{"formula": "CuAl2(SeO3)4", "sg": "P21/c, No. 14", "xc": "r²SCAN+rVV10 shifted to the HSE06 gap", "refractive index at long wavelengths": 1.79, "electronic permittivity": 3.21, "refractive index at 589 nm": 1.82, "birefringence at long wavelengths": 0.033, "birefringence at 589 nm": 0.038, "Abbe number": 46}
{"formula": "Ba2InSe4", "sg": "P21/m, No. 11", "xc": "r²SCAN+rVV10", "nearest neighbours (In–Se) [Å]": 2.54, "nearest neighbours (Ba–Se) [Å]": 3.28}